Computed values

crystal  space group  case  theory  remark  formation energy [eV per atom]
InGa3N3Sb  Cm  -  HSE06  -  0.0
MnGaGe  P4/nmm  spins ferromagnetic  r2SCAN  -  -0.1
Zn6SSe2Te3  Pmm2, orthorhombic  -  r2SCAN  -  -0.7
Ag2MgSnSe2Te2  C2  -  r2SCAN  -  -0.5
LiBiS  P21/m  -  vdW-DF2  -  -0.9
CaHfCl6  R-3, rhombohedral  -  PET-OMat-S (machine-learned potential)  -  -2.2
Ta3Nb7  C2/m  -  PET-MAD-S 1.6 (machine-learned potential)  -  0.0
La4AsSe2S  Fmmm, orthorhombic  -  r2SCAN  -  -2.2
YSc2As3  I4/mmm, tetragonal  -  MS-B86bl  doubtful: it includes the strain energy of another functional's geometry  -1.5
MgZnSn  P63/mmc, hexagonal  -  PET-OMat-S (machine-learned potential)  -  0.0
Pb3SiC  Ima2, orthorhombic  -  vdW-DF3-opt1  doubtful: it includes the strain energy of another functional's geometry  0.5
V2Re2C3  C2/m, monoclinic  -  PBEsol  -  -0.2
NbSnSSe3  Cm, monoclinic  -  r2SCAN+rVV10  -  -0.7
ordered Ga0.75Al0.25Se0.625S0.375  P3m1, trigonal  -  LDA  -  -0.7
GaGeSb  P-3m1, trigonal  -  HSE06  doubtful: it includes the strain energy of another functional's geometry  -0.1
ordered NaZn1.5Cd2.5PAs2  Fmm2, orthorhombic  -  HSE06  -  -0.2